## AlYO3 in P3m1, (11-20) surface, 9.9 Å film
MACE-MPA-0+D3(BJ) (machine-learned potential) results
E_surf: 0.59 J m⁻²

## TiGeSi in C2/c, (100) face, 4.2 Å thin film
SevenNet-0 (machine-learned potential) results
E_surf: 1.00 J m⁻²

## CaCO in I4mm, (100) face, 3.6 Å thin film
PBE+D3 results
calculated VBM–CBM gap: 0.00 eV

## ZnI2O6 in P3, sheet, 1 layer
PBE+D3 results
remark: doubtful
electron affinity: 1.77 eV

## C54 TiSi2
DFT (PBE) results
N(E) within ~0.2 eV of EF: 0.369 states/eV per atom

## ZnSnN2 in P3m1
PET-OMat-S (machine-learned potential) results
cell volume per atom: 14.0 Å3/atom

## ordered Ga0.5Al0.5P0.5Sb0.5 in P3m1, (11-20) face, 6.1 Å thin film
DFT (PBEsol) results
E_surf: 0.55 J m⁻²

## CuCr2S4 in I4_1/amd
DFT-LDA results
N(E) within ~0.4 eV of EF: 0.422 states/eV per atom
spin polarisation of the electronic states near the Fermi level: 75.25 %
maximum local spin moment: 2.676 Bohr magnetons